Simulation summary

An unsupported Ø 0.94 nm nanowire with [100] axial orientation, made of rhodium silicide RhSi [Pnma] (28 atoms/cell, cell formula Rh₁₄Si₁₄, 300 K, I ∥ wire axis) was studied in DFT (r2SCAN) (remark: not checked against measurements; partly reconstructed from the ideal cut; very sensitive to the Fermi level), where its ballistic Landauer conductance equals 2.25 G₀, its ballistic Landauer conductance per cross-sectional area G/A equals 0.252 ×10¹⁵ S/m², its (G_bal/A)/(G_bal/A)_bulk equals 2.16 and its conductivity normalised by its bulk value at the same constant τ equals 2.59.